the reaction TiBr4* + SiH3* → TiBr3* + SiH3Br* on Si/Ti-terminated C54-TiSi2(131) (axes a < b < c) by rev-vdW-DF2 (remark: a lower path, on which other bonds change too, may exist) → d(Ti–Br) at the transition state for the bond being cleaved 3.12 Å, Br-Si bond length in the transition state (forming bond) 3.23 Å, magnitude of the imaginary frequency at the transition state in the rigid-slab approximation 58 cm^-1, net QTAIM charge on the adsorbate in the transition state -1.03 e, ZPVE correction to the forward barrier height 0.01 eV
GaP in F-43m, No. 216, V_Ga at the P core of the 30° Shockley partial dislocation, Burgers vector 1/6⟨112⟩, line along ⟨110⟩, glide plane (111), core structure: glide set, with its core atoms paired along the line, one defect per 15.4 Å of line by DFT-r2SCAN (remark: this method missed its lab check in Si; includes the potential of a charged line, which depends on the cell; a neighbour fills the vacancy at the core or in the bulk) → segregation energy to the dislocation with E_F at VBM + 0.29 eV, sign chosen so that positive means attraction 1.27 eV, segregation energy to the dislocation with E_F at VBM + 1 eV, sign chosen so that positive means attraction 1.27 eV